We ran r²SCAN+rVV10 on a substrate-free Hf₀.₅Zr₀.₅O₂ film with a thickness of 6 cation layers, cut parallel to the (001) plane of the polar Pca21 crystal (polar axis c, Hf and Zr in alternate planes, 1×2 cell, with 2 × (OH⁻ added on the positive face and H⁺ added on the negative face), doped with 1 N for O and 1 F for O per 53 Å² cell, dopants in the outermost cation layer at the polarization's positive face) (remark: not checked against measurements; includes a lasting rearrangement of the host; sensitive to the arrangement of H; the k-mesh can miss a band edge) and found that its ionization energy at the positive polar face is 6.35 eV, its ionization energy of the negative polar surface is 5.91 eV, its electron affinity χ of the positively poled surface is 2.25 eV, its EA of the negatively polarized surface is 1.81 eV and its calculated E_gap (counting any surface states) is 4.10 eV.
We ran one-shot HSE06 on r²SCAN+rVV10 orbitals and geometries on a freestanding HfO₂ membrane with (001) faces and 6 cation layers, derived from the antipolar orthorhombic Pbca polymorph (indexed on a 10.0 × 5.2 × 5.0 Å cell, bare, doped with 2 N for O and 1 O vacancy per 52 Å² cell, dopants in the outermost cation layer) (remark: not checked against measurements; the k-mesh can miss a band edge) and found that its ionization energy (IE) on the side nearer the dopant atoms is 6.43 eV, its ionization energy (IE) on the side opposite the dopants is 7.49 eV, its depth of the conduction band minimum below the vacuum level of the face near the dopants is 2.06 eV, its χ (surface far from the dopants) is 3.13 eV and its calculated E_gap (counting any surface states) is 4.36 eV.